First-principles data

Formula, Space group, Functional, Mean free path of electrons at 300 K in r2SCAN [nm]
Zr3O, Cmmm, "phonons alone in r2SCAN, at 300 K", 7.3
antifluorite diiridium phosphide, -, "phonons alone in r2SCAN, at 300 K", 24.4